Computed values

SnPbFeTaO6 (F-43m)
functional: PBEsol
remark: not the ground state; doubtful: the cell and its end members may not have kept one structure
formation energy referenced to the Fm-3m phases of Pb₂FeTaO₆ and Sn₂FeTaO₆: 0.131 meV atom⁻¹